Simulation summary

When H_i migration in hexagonal La2O3 in P-3m1 (path: the lowest for long-range travel within one plane, charge +1) is calculated with HSE (remark: not checked against measurements), the migration barrier is 0.48 eV.

We ran ωB97M-V//ωB97X-D3(BJ) on the gas-phase dissociation SiF3(OiPr) → SiF2(OiPr) + F (remark: not checked against measurements) and found that its bond dissociation energy at 0 K is 7.06 eV.

We ran RPBE//r²SCAN+rVV10 on the reaction SiMe(NMe2)3 → SiMe(NMe2)2* + NMe2* (SiMe(NMe2)3 = tris(dimethylamino)(methyl)silane) on bare tungsten(110) (1.13 nm² supercell) (remark: r2SCAN+rVV10 missed its lab check on barriers) and found that its activation barrier (from the adsorbed state) is 0.10 eV and its transition-state energy (relative to the separated reactants) is 1.24 eV.

We ran transition-state theory with Eckart tunneling on ωB97M-V//ωB97X-D3(BJ) on the gas-phase ligand-exchange reaction In(CH3)3 + SiH2I2 → In(CH3)2I + SiH2ICH3 (remark: not checked against measurements) and found that its log10 of the reaction probability per collision (100 °C, high-pressure limit) is -16.0, its log10 of the reaction probability per collision (200 °C, high-pressure limit) is -13.9, its log10 of the reaction probability per collision (300 °C, high-pressure limit) is -12.6 and its log10 of the reaction probability per collision (400 °C, high-pressure limit) is -11.6.

When Al on Ga's site next to a vacancy of Ga in wurtzite GaN in P63mc (charge 0, spin 3/2, about Cs symmetry, nucleus: N with 3 Ga at 1.91 to 1.92 Å, 3.49 Å from the atom with the most spin) is calculated with DD-PBE0 on HSE06 geometries, the isotropic ¹⁴N hyperfine coupling a is 11.5 MHz, the axial ¹⁴N hyperfine coupling b (A∥ = a + 2b) is 10.3 MHz, the quadrupole coupling eQVzz/h of ¹⁴N is 2.91 MHz and the net spin on the atom (in its Voronoi cell) is 0.667 electrons.

When the gas-phase reaction BCl3(NCMe) → BCl3 + MeCN (NCMe: acetonitrile) is calculated with CCSD(T)//PBE0-D3(BJ), the bond dissociation enthalpy at 298 K is 28.4 kJ/mol.

When phenol adsorbed on bare copper(111) (0.88 nm² supercell) is calculated with transition-state theory on r²SCAN+rVV10, the Arrhenius activation energy of molecular desorption (250 °C) is 0.87 eV, the log10 of the prefactor of molecular desorption in s⁻¹ (250 °C) is 16.4, the log10 of the rate constant of molecular desorption in s⁻¹ (150 °C) is 6.0, the log10 of the rate constant of molecular desorption in s⁻¹ (250 °C) is 8.0, the log10 of the rate constant of molecular desorption in s⁻¹ (350 °C) is 9.3 and the log10 of the rate constant of molecular desorption in s⁻¹ (450 °C) is 10.3.

When a pair made of a single vacancy and substitutional nitrogen in Si (M_tot = 1 μ_B at q = 0, M_tot = 0 μ_B at q = -1) is calculated with r²SCAN (remark: the spin is unsure; other motions may carry the capture; such barriers missed their lab check, and real ones can be far lower), the Marcus capture barrier (hole capture at charge -1) is 0.13 eV.

We ran HSE06-D3(BJ)//r²SCAN+rVV10 on the reaction O-AlEt2* + H2O → O-AlEt(OH)* + C2H6 (co-reactant's ligand exchange; following O-H* + AlEt3 → O-AlEt2* + C2H6; the grafted Al is bonded to one O and one OH of the surface) on amorphous InGaZnO4 with an areal OH density of 6.9 groups/nm² (1.16 nm² surface cell) (remark: not checked against measurements; one patch of a glass that a learned potential made; the reference surface relaxed to a lower form) and found that its adsorption energy before reaction (negative if bound) is -0.70 eV, its reaction energy (from the separated reactants to the separated products) is -0.62 eV, its reaction energy (from the separated reactants to the separated products, at the best site found) is -1.70 eV, its reaction energy (from the separated reactants to the adsorbed products, before desorption) is -0.83 eV and its desorption energy of the gaseous product is 0.21 eV.

We ran PBE0-D3(BJ)//ωB97X-D3(BJ) on the gas-phase dissociative ionization e⁻ + ZnCl2(NHMe2) → ZnCl2⁺ + HNMe2 + 2 e⁻ (remark: not checked against measurements) and found that its thermochemical threshold energy at 0 K is 12.50 eV.

When the etch step (*N)2(*NH)SiF + HF(g) + NH3(g) → (*N)(*NH)SiF2 + *NH + NH3(g) (HF breaking the Si-N back bond (to *N), with NH3 as the proton's relay) on β-Si3N4(0001) with 6.0 × 10¹⁴ OH/cm² and 6.0 × 10¹⁴ NH/cm² (1.50 nm² surface cell) is calculated with r²SCAN+rVV10 (remark: the surface is metastable, as it has a lower form), the change in the cell's outward dipole (after the step, with any gaseous product gone, from the surface before the step) is 0.00 e Å.

When Ti on C's site in 3C-SiC in F-43m is calculated with HSE, the distance from the Ti atom to its nearest neighbour, Si (charge 0) is 2.26 Å and the displacement of the Ti atom from the lattice site (charge 0) is 1.12 Å.

When CsRu2As2 in I4/mmm (r2SCAN structure) is calculated with r²SCAN + spin-orbit coupling + Boltzmann transport with a constant relaxation time (remark: the same calculation in r2SCAN missed its lab check on Hall coefficients for a constant mean free path; so anisotropic that a polycrystal's value can lie far from the mean), the ordinary weak-field Hall coefficient at 295 K (negative if electron-like) (field along a) is 2.81 ×10⁻¹⁰ m³/C, the ordinary weak-field Hall coefficient at 295 K (negative if electron-like) (field along c) is 3.24 ×10⁻¹⁰ m³/C and the ordinary weak-field Hall coefficient at 295 K (negative if electron-like) (averaged over directions) is 2.96 ×10⁻¹⁰ m³/C.

We ran r²SCAN on an extra F atom in amorphous Ti35Al15N50 (mean over cells, at the highest saddle of the easiest endless path) (remark: a learned potential made the glass) and found that its distance from F to the nearest host atom is 1.91 Å and its coordination number of F is 4.

We ran one-shot HSE06 on r²SCAN+rVV10 orbitals and geometries on a slab model of the orthorhombic Pca21 Hf0.5Zr0.5O2 (100) surface (free-standing, 6 cation layers) (polar axis c, Hf and Zr in alternate planes, 1×2 cell, bare, doped with 1 La for Hf and 1 interstitial H per 51 Å² cell, dopants in the middle layers) (remark: not checked against measurements; the k-mesh can miss a band edge) and found that its ionisation energy (face with the higher vacuum level before doping) is 8.30 eV, its ionisation energy (face with the lower vacuum level before doping) is 8.29 eV, its electron affinity (face with the higher vacuum level before doping) is 3.02 eV, its electron affinity (face with the lower vacuum level before doping) is 3.01 eV and its calculated band gap (counting any surface states) is 5.28 eV.

We ran ωB97M-V//ωB97X-D3(BJ) on the gas-phase dissociative electron attachment e⁻ + Si(NEt2)2 → Si(NEt2)⁻ + NEt2 (remark: not checked against measurements; a ground state's spin is unsure) and found that its thermochemical threshold energy at 0 K is 3.47 eV.